DFT results

third transition state in the aqueous cleavage of the Si-O bond of SiF3-OZr(OH)3 (a cluster model of a silicate of Zr) by HF with H3O⁺, 3 further explicit waters, etchant at 1 mol/L, its parts already together, associative path; at this point: Si-O forms by B3LYP-D4/C-PCM → d(Si–O) for the bond to the leaving group 1.723 angstrom, imaginary frequency magnitude 57 cm^-1, d(Si–O) of the forming bond 2.997 angstrom, angle between the forming bond and the leaving-group bond 73 deg